Computed values

- SrZn2F6 in P-31m, trigonal: DFT-r2SCAN calculated min. direct gap 5.58 eV
- Zn3BeS4 in Pmn2_1, orthorhombic: DFT-HSE06 calculated min. direct gap 4.04 eV
- ordered Mg0.5Hg0.5Se in I-42d, tetragonal: DFT-HSE06 calculated min. direct gap 1.65 eV, calculated electronic band gap Eg with SOC included 1.54 eV
- CsYb2I5 in Cmcm: DFT-HSE06 calculated min. direct gap 3.35 eV, calculated electronic band gap Eg with SOC included 2.73 eV, D_calc 4.95 g/cc, energy relative to competing phases 12 meV/atom